First-principles data

formula, symmetry, case, functional, result
Al2Ga3InSb6, "P31m, No. 157", biaxially strained by -2.4% in the (0001) plane, DFT-PBEsol, strain energy 12.63 meV per atom; average in-plane stress (σxx + σyy)/2 (tensile > 0) -2.904 GPa
tin(IV) sulfide (SnS2), "I-42d, No. 122", biaxially strained by -1.2% in the (001) plane, DFT-PBE, strain energy 0.228 meV per atom; average in-plane stress (σxx + σyy)/2 (tensile > 0) -0.098 GPa
NaO2V, "C2/m, No. 12", "under biaxial strain of +2.4% in the (100) plane, other dimensions fixed", PET-OMat-S (machine-learned potential), strain energy 9.238 meV per atom; average in-plane stress (σxx + σyy)/2 (tensile > 0) 5.324 GPa
ordered Cd0.5Zn0.5S0.75Se0.25, "P3m1, No. 156", biaxially strained by +3% in the (0001) plane, DFT-PBEsol, strain energy 13.01 meV per atom; average in-plane stress (σxx + σyy)/2 (tensile > 0) 3.130 GPa
hafnium orthosilicate (HfSiO4), "P2_1, No. 4", "under biaxial strain of -3% in the (001) plane, other dimensions fixed", DFT-PBEsol, strain energy 2.861 meV per atom; average in-plane stress (σxx + σyy)/2 (tensile > 0) -0.726 GPa
YBCO (YBa2Cu3O7), -, "+3% uniaxial strain along [100], other dimensions held", MACE-MPA-0 (machine-learned potential), "strain energy 7.682 meV per atom; uniaxial stress (+ tensile, − compressive) 5.778 GPa"
Al3AsNP, "P3m1, No. 156", uniaxial [0001] strain of -1.2%, DFT-PBEsol, "strain energy 1.507 meV per atom; uniaxial stress (+ tensile, − compressive) -2.284 GPa"
Na4AgF3Br2, Immm, -2% uniaxial strain along [010], PET-MAD-S 1.6+D3(BJ) (machine-learned potential), "strain energy 1.421 meV per atom; uniaxial stress (+ tensile, − compressive) -1.313 GPa"